According to vdW-DF3-opt2, PtCa4 (space group Pm-3m) has an energy of formation of -0.44 eV/atom.

At the r2SCAN+D3(BJ) level, H6O2ICl (space group R3m) shows a mean electron mass of 0.38 m_e.

According to r²SCAN, Au4SnPbSb4 (space group C2/m) has a volume of 24.6 Å³/atom.

At the HSE level, SrBaAsI (space group R3m) (+0.8% biaxial strain in the (11-20) plane) shows a theoretical band gap of 2.07 eV.

According to GGA-PBEsol, ZrHfCa2Sb4 (space group P2/m) has a theoretical band gap of 0.00 eV.

At the GGA-PBEsol level, Cu2Ni3Y (space group P6/mmm) shows a density of states within about 0.2 eV of the Fermi level of 0.685 states/eV per atom.

According to HSE, RuTiAl (space group I4mm) has a theoretical band gap of 0.00 eV.

At the HSE level, MoPt2-type Pt2W (+1% biaxial strain in the (001) plane) shows a theoretical band gap of 0.00 eV.

At the r²SCAN level, InYS2 (space group P6_3/mmc) shows a hole mass (harmonic mean over directions) of 0.323 m_e.

According to PET-OMat-S (machine-learned potential), BaLa3Pd (space group I4mm) has a shear modulus (Hill average) of 10.36 GPa, a Young's modulus (Hill average) of 27.22 GPa, an elastic constant C11 of 46.44 GPa, an elastic constant C12 of 19.89 GPa, an elastic constant C13 of 15.55 GPa and an elastic constant C33 of 30.68 GPa.

At the PET-OMat-S (machine-learned potential) level, TaAlBa2O6 (space group Fm-3m) (at 15 GPa) shows a mean lattice thermal conductivity at 300 K of 13.93 W/(m K) and a mean lattice thermal conductivity at 300 K with a single isotope of each element of 14.01 W/(m K).

According to SG4, ZnMgGe2As4 (space group Pc) has a mean electron mass of 0.05 m_e.

According to GGA-PBEsol, Cu2ZrY (space group Fm-3m) (remark: without LO-TO splitting) has a top optical phonon of 187 cm-1.

According to PBEsol+DMFT, TiSi (space group P4/mmm) has a largest lasting moment of a d shell in the paramagnet of 0.097 μB, a largest instantaneous moment of a d shell of 1.614 μB and a mass enhancement of the quasiparticles of 1.132.

At the PET-MAD-S 1.6 (machine-learned potential) level, Cs3OI (space group Pm-3m) shows a volume of 39.8 Å³/atom.

At the GGA-PBEsol level, Al4Nb2Sc (space group I4/mmm) shows an elastic constant C33 of 204.1 GPa, an elastic constant C44 of 85.16 GPa, a Poisson's ratio (Hill average) of 0.231, a longitudinal speed of sound in a polycrystal of 7.068 km/s, a transverse speed of sound in a polycrystal of 4.179 km/s and an elastic Debye temperature of 530.5 K.